Calculations on amorphous Ge31Si7S62 with r²SCAN+D3 (remark: a learned potential made the glass) yield an energy of formation per atom of -0.341 eV/atom.
Calculations on a-Si<sub>28</sub>Ga<sub>10</sub>Se<sub>62</sub> with r²SCAN+rVV10 (remark: a learned potential made the glass) yield an isochoric specific heat capacity from harmonic phonons at 500 K of 0.375 kJ/(kg K) and an isochoric specific heat capacity from harmonic phonons at 600 K of 0.380 kJ/(kg K).
Calculations on a-Si<sub>0.51</sub>La<sub>0.3</sub>Zr<sub>0.19</sub>O<sub>1.023</sub>N<sub>0.551</sub> with r²SCAN+rVV10 (remark: a learned potential made the glass) yield an optical dielectric constant of 4.10 and a static relative permittivity of 16.7.
Calculations on a-Sb<sub>57</sub>Ge<sub>13</sub>Se<sub>30</sub> with r²SCAN+rVV10 (remark: a learned potential made the glass; this method failed its lab check; its conductivities tend to be low) yield a κ<sub>AF</sub>(600 K) of 0.164 W/(m·K).
Calculations on lithium in an interstitial position in a-Sc<sub>40</sub>O<sub>60</sub> (site-averaged) with HSE06 (remark: this method missed its lab check; a learned potential made the glass; only 2 of 6 sites gave a value) yield a 0 → +1 charge transition level above the valence band top, atoms fixed in the relaxed structure of charge state 0 of 3.59 eV and a vertical defect level below E<sub>c</sub>, charge state 0 to +1 of 1.83 eV.
Calculations on amorphous 69.3ZrO<sub>2</sub>–30.7Ta<sub>2</sub>O<sub>5</sub> (mol%) with r²SCAN+rVV10 (remark: a learned potential made the glass; this method failed its lab check; its conductivities tend to be low) yield a κ<sub>AF</sub>(600 K) of 0.990 W/(m·K).
With HSE06, we obtain for a tin-on-yttrium substitution in a-Y<sub>40</sub>O<sub>60</sub> (site-averaged) (remark: this method failed its lab check; a learned potential made the glass) an effective correlation energy U for charge state 0 of -1.07 eV.
Calculations on a germanium-on-indium substitution in a-In<sub>40</sub>O<sub>60</sub> (mean over sites, Fermi level at the valence band's top, against Ge and tetragonal In) with r2SCAN (remark: the same calculation in HSE06 failed its lab check; a learned potential made the glass) yield a defect formation energy (q = +1) of -1.64 eV.
With r²SCAN+rVV10, we obtain for amorphous Ge21Se47S20Te12 (remark: a learned potential made the glass) an isochoric specific heat capacity from harmonic phonons at 100 K of 0.219 kJ/(kg K), an isochoric specific heat capacity from harmonic phonons at 150 K of 0.265 kJ/(kg K), an isochoric specific heat capacity from harmonic phonons at 200 K of 0.290 kJ/(kg K), an isochoric specific heat capacity from harmonic phonons at 250 K of 0.305 kJ/(kg K), an isochoric specific heat capacity from harmonic phonons at 300 K of 0.314 kJ/(kg K) and an isochoric specific heat capacity from harmonic phonons at 400 K of 0.323 kJ/(kg K).
With r²SCAN+rVV10, we obtain for amorphous Zn53Ga39Sn8 oxide (remark: a learned potential made the glass) an isochoric specific heat capacity from harmonic phonons at 500 K of 0.557 kJ/(kg K) and an isochoric specific heat capacity from harmonic phonons at 600 K of 0.574 kJ/(kg K).
With r²SCAN+rVV10, we obtain for amorphous 42.7La<sub>2</sub>O<sub>3</sub>–16.2Nb<sub>2</sub>O<sub>5</sub>–29.1SiO<sub>2</sub>–12Bi<sub>2</sub>O<sub>3</sub> (mol%) (remark: a learned potential made the glass) an optical dielectric constant of 4.07 and a static relative permittivity of 21.3.
Calculations on amorphous 87.7HfO<sub>2</sub>–7Sc<sub>2</sub>O<sub>3</sub>–5.3MgO (mol%) with r²SCAN+rVV10 (remark: a learned potential made the glass) yield a mass per unit volume of 8.70 g/cm³.
Calculations on a chromium-on-aluminum substitution in a-Hf<sub>12.5</sub>Al<sub>25</sub>O<sub>62.5</sub> (averaged over sites, E<sub>F</sub> = E<sub>VBM</sub>, chemical potentials from bcc Cr and fcc Al) with r2SCAN (remark: the same calculation in HSE06 failed its lab check; a learned potential made the glass) yield a defect formation energy (q = +3) of 0.82 eV, a defect formation energy (q = +2) of 0.93 eV, a defect formation energy (q = +1) of 1.47 eV, a defect formation energy (q = 0) of 3.10 eV and a defect formation energy (q = -1) of 6.44 eV.
Calculations on a-Si<sub>0.72</sub>Al<sub>0.22</sub>Ca<sub>0.06</sub>O<sub>0.407</sub>N<sub>0.949</sub> with r²SCAN with HSE06's shift (remark: a learned potential made the glass) yield a calculated optical band gap (Tauc) of 4.973 eV and a n at 633 nm of 1.900.
Calculations on amorphous Co<sub>70</sub>B<sub>24</sub>Fe<sub>6</sub> alloy with r2SCAN (remark: a learned potential made the glass) yield an isochoric specific heat capacity from harmonic phonons at 500 K of 0.496 kJ/(kg K) and an isochoric specific heat capacity from harmonic phonons at 600 K of 0.505 kJ/(kg K).
Calculations on amorphous 55Al<sub>2</sub>O<sub>3</sub>–23.3SiO<sub>2</sub>–21.7CaO (mol%) with r²SCAN+rVV10 (remark: a learned potential made the glass) yield an isochoric specific heat capacity from harmonic phonons at 100 K of 0.249 kJ/(kg K), an isochoric specific heat capacity from harmonic phonons at 150 K of 0.414 kJ/(kg K), an isochoric specific heat capacity from harmonic phonons at 200 K of 0.556 kJ/(kg K), an isochoric specific heat capacity from harmonic phonons at 250 K of 0.673 kJ/(kg K), an isochoric specific heat capacity from harmonic phonons at 300 K of 0.766 kJ/(kg K) and an isochoric specific heat capacity from harmonic phonons at 400 K of 0.896 kJ/(kg K).